DFT results

PET-OMat-S (machine-learned potential) run on Mg3NCl3 [Pm-3m] finished: shear modulus (Hill average) = 50.67 GPa, Young's modulus (Hill average) = 122.2 GPa, elastic constant C11 = 136.5 GPa, elastic constant C12 = 35.63 GPa, elastic constant C44 = 50.84 GPa
GFN1-xTB (tight binding) run on Ge-I finished: shear modulus (Hill average) = 33.70 GPa, Young's modulus (Hill average) = 87.03 GPa, elastic constant C11 = 105.0 GPa, elastic constant C12 = 51.67 GPa, elastic constant C44 = 39.41 GPa [measured: shear modulus = 54.8 GPa, Young's modulus = 130 GPa, C11 = 124 GPa (diamond, 298 K, ultrasound), C12 = 48.3 GPa (diamond, 300 K), C44 = 68 GPa (diamond, 300 K)]
PBE+D3(BJ) run on lithium bismuth bromide (LiBiBr₄) [C2/m, #12] finished: shear modulus (Hill average) = 8.21 GPa, Young's modulus (Hill average) = 20.84 GPa, Poisson's ratio (Hill average) = 0.269
rigid-ion Morse (force field) run on Sr2ZrSnO6 [Pmm2] (remark: doubtful) finished: shear modulus (Hill average) = 97.42 GPa, Young's modulus (Hill average) = 245.0 GPa, elastic constant C11 = 349.2 GPa, elastic constant C12 = 78.58 GPa, elastic constant C13 = 80.13 GPa, elastic constant C33 = 338.6 GPa
MACE-MPA-0 (machine-learned potential) run on KTlI2 [P-3m1] finished: shear modulus (Hill average) = 5.93 GPa, Young's modulus (Hill average) = 15.12 GPa, elastic constant C11 = 17.18 GPa, elastic constant C12 = 8.04 GPa, elastic constant C13 = 7.75 GPa, elastic constant C33 = 19.94 GPa
PET-OMat-S (machine-learned potential) run on ruthenium nickel silicide (RuNiSi₄) [R3̄m, #166] finished: shear modulus (Hill average) = 31.95 GPa, Young's modulus (Hill average) = 89.51 GPa, elastic constant C11 = 185.3 GPa, elastic constant C12 = 132.1 GPa, elastic constant C13 = 123.9 GPa, elastic constant C33 = 226.4 GPa
PET-OMat-S (machine-learned potential) run on ZnLiAsO₄ [I4̄, #82] finished: shear modulus (Hill average) = 22.84 GPa, Young's modulus (Hill average) = 60.11 GPa, elastic constant C11 = 73.39 GPa, elastic constant C12 = 35.85 GPa, elastic constant C13 = 49.95 GPa, elastic constant C33 = 75.16 GPa
MACE-MPA-0+D3(BJ) (machine-learned potential) run on osmium arsenide (OsAs₂) [Pnnm, #58], at the lattice parameters of FeAs₂ finished: shear modulus (Hill average) = 159.6 GPa, Young's modulus (Hill average) = 421.2 GPa, Poisson's ratio (Hill average) = 0.320, longitudinal speed of sound in a polycrystal = 6.780 km/s, transverse speed of sound in a polycrystal = 3.490 km/s, elastic Debye temperature = 478.6 K